First-principles data

Crystal  Space group  System  Functional  Remark  Result
Bi₂SbTe  No. 166  -  GGA-PBEsol  -  mean atomic volume 31.8 Å^3/atom
Ba₂TmCu₃O₆  No. 123  -  r²SCAN  -  electronic density of states near the Fermi level (within about 0.4 eV) 0.590 states/eV per atom; near-EF spin polarization -39.32 %; maximum spin magnetic moment on a single atom 1.811 μB
TaCo₂Al  No. 225  Ta-site Sn, on 1 of 8 sublattice sites  PBEsol+DMFT  -  max. long-lived d moment (PM state) 0.515 μB; maximum instantaneous local moment of a d shell 1.462 μB
In₅GaP₅As  No. 8  P-site S (site 5 of 5), on 1 of 15 sublattice sites  r²SCAN  doubtful  energy of substitution 0.03 eV
In₃Ga₂As₂Sb₃  No. 44  neutral Ga vacancy (site 1 of 2), 30-atom cell, μi = μi(pure element)  rev-vdW-DF2  doubtful: it includes the strain energy of another functional's geometry  formation energy 2.14 eV
WC-type MoN  No. 187  Mo-site La, 5.56% La doping  GGA-PBEsol  -  electronic density of states near the Fermi level (within about 0.4 eV) 0.543 states/eV per atom
delta-Sb₂Te  -  Sb-site As (site 1 of 3), on 1 of 24 sublattice sites  LDA  doubtful  electronic density of states near the Fermi level (within about 0.4 eV) 0.161 states/eV per atom
Cs₂Li₃GaO₄  No. 72  Li-site Mn (site 2 of 2), on 1 of 12 sublattice sites  r2SCAN+rVV10  -  energy of substitution 3.28 eV